Simulation summary

With r2SCAN+U shifted to the HSE06 gap, we obtain for Sr₉Ni₇O₂₁ [R3̄c] a theoretical optical absorption onset relative to Eg of 0.04 eV, a photon energy at which the direct absorption coefficient reaches 10 μm⁻¹ of 3.11 eV, a linear absorption coefficient (direct transitions, 589 nm) of 0.00 per μm and an ideal solar cell efficiency for a 0.5 μm thick absorber with direct absorption only of 8.8 %.

Calculations on Ag₅Al₆ [C2/m] with r2SCAN yield a number of 4d electrons per silver atom in filled states of 9.8, an EF-referenced center of mass of the occupied Ag 4d partial DOS of -5.56 eV, a number of 3p electrons per aluminum atom in filled states of 2.3 and an EF-referenced center of mass of the occupied Al 3p partial DOS of -4.21 eV.

Calculations on Sc4ZnGa [P21/m] with r2SCAN yield an imaginary part of the interband dielectric function at 0.5 eV of 40, an imaginary part of the interband dielectric function at 0.75 eV of 34, an imaginary part of the interband dielectric function at 1 eV of 35, an imaginary part of the interband dielectric function at 1.25 eV of 34, an imaginary part of the interband dielectric function at 1.5 eV of 25 and an imaginary part of the interband dielectric function at 2 eV of 17.

With r2SCAN, we obtain for Ba2H3F [Pmc21] an average Bader volume per Ba atom of 26.1 Å³, an average Bader volume per H atom of 12.9 Å³ and an average Bader volume per F atom of 16.4 Å³.

Calculations on Ag₂AsS₂ [C2/m] with r2SCAN yield a reflectivity at 450 nm of 26 %, a reflectivity at 550 nm of 21 %, a reflectivity at 633 nm of 24 % and a reflectivity at 650 nm of 25 %.

Calculations on RbYbCoO₃ [Cmcm] with r2SCAN+U yield a volume per atom of 16.6 Å3/atom.

Calculations on La3IrGa [C2/m] with r2SCAN yield a net magnetization of 0.00 Bohr magnetons per atom.

Calculations on Co₇Ir [Fm3̄m] with r2SCAN yield an imaginary part of the interband dielectric function at 0.5 eV of 57, an imaginary part of the interband dielectric function at 0.75 eV of 46, an imaginary part of the interband dielectric function at 1 eV of 46, an imaginary part of the interband dielectric function at 1.25 eV of 36, an imaginary part of the interband dielectric function at 1.5 eV of 32 and an imaginary part of the interband dielectric function at 2 eV of 24.